Mg2YSiGe (Cmme), superlattice period 2 + 2; DFT-r2SCAN; DOS within ~0.4 eV of EF: 0.406 states/eV per atom
Sr3Pb3Sn2O2 (R-3m), superlattice period 2 + 2; HISS; calculated energy band gap: 0.00 eV